According to MVS, a neutral missing zirconium atom (12-fold site) in scandium zirconium oxide Sc3ZrO [Cm, #8] (30-atom cell) has a DOS within ~0.4 eV of EF of 0.914 states/eV per atom.
According to r²SCAN+D4, the (110) intermetallic YbAu2 surface [I4/mmm, #139] (12.9 Å film) (remark: 4f levels left out) has a calculated band gap Eg of 0.00 eV.
According to GGA-PBEsol, CuSbSe3Sn [P2_1/m, #11] has a bulk modulus B0 of 41 GPa.
At the r²SCAN+rVV10 level, Sc8P3Te3S [R-3m] shows a DOS within ~0.4 eV of EF of 0.481 states/eV per atom.
At the GGA-PBEsol level, a palladium-for-silicon substitution in akimotoite (MgO3Si) [R-3, #148] (1 in 14) shows a calculated largest eigenvalue gap in the neighborhood of the Fermi level of 2.736 eV and a calculated gap between the highest occupied and lowest unoccupied levels of 2.736 eV. When undoped MgO3Si (enstatite, Pbca) is measured, the band gap is 8.8 eV (300 K, normal-incidence specular reflectance).
At the vdW-DF3-opt2 level, Li4OBrCl [Cmcm] shows an average volume per atom of 14.0 Å³ per atom.
According to HSE, a selenium-for-sulfur substitution (site 3 of 4) in barium aluminum sulfide BaAl4S7 [Pmn2_1, #31] (1 in 14) has a calculated largest eigenvalue gap in the neighborhood of the Fermi level of 4.009 eV and a calculated gap between the highest occupied and lowest unoccupied levels of 4.009 eV.
At the rev-vdW-DF2 level, HfTiMoSi6 [P2] shows a DOS within ~0.4 eV of EF of 0.288 states/eV per atom.